Computed values

DFT-PBEsol gives trigonal RbPtO6I in P312, #149 (under biaxial strain of -0.8% in the (11-20) plane) a lowest optical phonon at the zone centre (negative if imaginary) of 69.47 cm⁻¹, a mean electronic relative permittivity of 4.181 and a long-wavelength refractive index (mean over directions) of 2.045.
SOGGA gives orthorhombic KAu2PSe4 in I222, #23 (at p = 1.5 GPa) a lowest optical phonon at the zone centre (negative if imaginary) of -28.27 cm⁻¹.